DFT results

Within r²SCAN+rVV10, a B atom (in BCl2; bonded to 2 Cl, and to 3 Ru of the surface) of reacted BCl3 (split into BCl2 (on Ru) and Cl (on Ru)) on bare (0001)-oriented ruthenium surface (0.99 nm⁻² coverage) (remark: other products may be lower) is found to have a shortest bond length B-Cl of 1.88 Å, a longest bond length B-Cl of 1.89 Å, a shortest bond length B-Ru (to the surface) of 2.07 Å, a longest bond length B-Ru (to the surface) of 2.31 Å and a height above the adsorbate-free surface's top heavy atom of 1.6 Å. A B atom (in BCl2; bonded to 2 Cl, and to 2 Rh of the surface) of reacted BCl3 (split into BCl2 (on Rh) and Cl (on Rh)) on bare (111)-oriented rhodium surface (1.01 nm⁻² coverage) was studied in r²SCAN+rVV10 (remark: other products may be lower), where its shortest bond length B-Cl equals 1.84 Å, its longest bond length B-Cl equals 1.86 Å, its bond length B-Rh (to the surface) equals 2.07 Å and its height above the adsorbate-free surface's top heavy atom equals 1.6 Å.